compound  symmetry  system  theory  remark  formation enthalpy [eV]
strontium calcium silver arsenide SrCaAg2As2  P-3m1  neutral As_Ag, 24-atom supercell, elemental reference states  r²SCAN  -  0.93
GaGeSb  P-3m1  neutral V_Ge, 24-atom supercell, elemental reference states  HSE  doubtful: it includes the strain energy of another functional's geometry  2.26
HfZr2TaN4  P3m1  neutral N vacancy (next to 3 Hf and 3 Zr), 32-atom cell, from the pure elements  r²SCAN  doubtful  3.62
In5Ga2P2As5  Imm2  neutral As_In (next to 3 As and 1 P), 28-atom supercell, elemental reference states  LDA  doubtful: it includes the strain energy of another functional's geometry  1.70
zirconium cobalt selenide Zr6CoSe2  P31m  neutral Co_Zr (14-fold site), 27-atom supercell, elemental reference states  GAM  doubtful: it includes the strain energy of another functional's geometry  1.23
Rh-Cu compound Rh4Cu5  I4/mmm  neutral Cu_Rh, Rh-rich limit, 27-atom supercell  r2SCAN+rVV10+SOC  -  -0.16
Ti-Pd compound TiPd4  I4/m  neutral Ti_Pd, Pd-rich limit, 30-atom supercell  MACE-MPA-0 (machine-learned potential)  -  1.65
rhodium nickel germanide RhNi3Ge4  Pm  neutral V_Ni (site 1 of 3), 32-atom supercell, elemental reference states  vdW-DF2  doubtful: it includes the strain energy of another functional's geometry  0.40
Sn4SiGe3  Pmm2  neutral V_Ge (next to 2 Ge and 2 Sn), 32-atom supercell, elemental reference states  HSE  doubtful: it includes the strain energy of another functional's geometry  1.40
Ga6AlP6As  R3m  neutral P_Ga (site 5 of 6), 42-atom supercell, elemental reference states  r2SCAN+rVV10  -  3.19
In7AlSb8  Amm2  neutral In vacancy (site 2 of 4), 32-atom cell, from the pure elements  LDA  doubtful: it includes the strain energy of another functional's geometry  2.53
TaNbSi3C5  P3m1  neutral Li_i, 40-atom supercell, elemental reference states  OFR2  doubtful: it includes the strain energy of another functional's geometry  0.66
MoSi  P4/nmm  neutral B interstitial, 32-atom cell, Mo-rich  r²SCAN  -  0.96
hafnium tantalum niobium carbide HfTaNbC3  P4mm  neutral V_C (next to 4 Nb and 2 Ta), 48-atom supercell, elemental reference states  r2SCAN+SOC  doubtful: it includes the strain energy of another functional's geometry  0.44
Y4Bi3  I-43d  neutral Bi interstitial, 28-atom cell, Y-rich  LAK  doubtful: it includes the strain energy of another functional's geometry  5.91
Cs-Rb-Mg-Sn compound CsRbMgSn  Amm2  neutral Mg_Sn (site 1 of 2), 32-atom supercell, elemental reference states  LDA  doubtful: it includes the strain energy of another functional's geometry  1.78
magnesium cadmium mercury telluride MgCd2HgTe4  I-42m  neutral Cd_i, 40-atom supercell, elemental reference states  r²SCAN  -  1.91
indium gallium antimonide In4Ga3Sb7  Cm  neutral Sb_Ga (site 1 of 3), 42-atom supercell, elemental reference states  LDA  doubtful: it includes the strain energy of another functional's geometry  1.09
Fe-Co-Al compound Fe2CoAl4  I4/mmm  neutral V_Fe, 28-atom supercell, elemental reference states  MS-B86bl  doubtful: it includes the strain energy of another functional's geometry  0.74
Ba2OFAt  C2/m  neutral V_Ba (3-fold site), 30-atom supercell, elemental reference states  GGA-PBEsol  -  7.75
titanium copper oxide Ti4Cu3O12  Im-3  neutral O_i, 38-atom supercell, elemental reference states  HSE  doubtful: it includes the strain energy of another functional's geometry  2.14
lanthanum rhodium silicide La2RhSi3  P6/mmm  neutral Si_i, 24-atom supercell, elemental reference states  r²SCAN  -  1.60
Ga6P5As  P2  neutral As_P (site 2 of 3), 24-atom supercell, elemental reference states  SCAN  doubtful: it includes the strain energy of another functional's geometry  0.23
Ba-Sr-Mg compound Ba3SrMg8  P3m1  neutral Sr_Ba (next to 3 Ba, 12 Mg and 1 Sr), 36-atom supercell, elemental reference states  HSE  doubtful: it includes the strain energy of another functional's geometry  0.00